DFT results

Calculations on NaMn2AsTe (#99) with HSE06 yield a calculated smallest direct gap of 1.75 eV and a crystal density of 3.98 g/cm^3.
Calculations on MoNi4Rh4 (#139) with PBE yield a crystal density of 10.68 g/cm^3, an E_compound − E_competing phases of 24 meV atom⁻¹, a cohesive energy E_c of 5.45 eV per atom and a N(E_F) of 1.23 per eV per atom.
Calculations on In4SbAs3 (P-43m) (start: HSE06) with G₀W₀@HSE06 yield a lowest direct HSE06+G0W0 bandgap of 0.22 eV and a difference between the lowest direct and fundamental band gaps (E_dir − E_g) from G₀W₀ on top of HSE06 of 0.00 eV.
Calculations on GdSeI (Pmmn) with r2SCAN+rVV10 yield a highest magnetic moment on any atom of 6.99 μB, a magnetisation μ_0M of 0.00 T and a magnetic energy difference ΔE = E_other − E_FM (lowest-energy other order) of -4 meV per magnetic atom.